formula	symmetry	system	functional	work function [eV]
ScPd4As2	P42/mnm	(001) surface, 6.0 Å film	DFT (r2SCAN)	4.4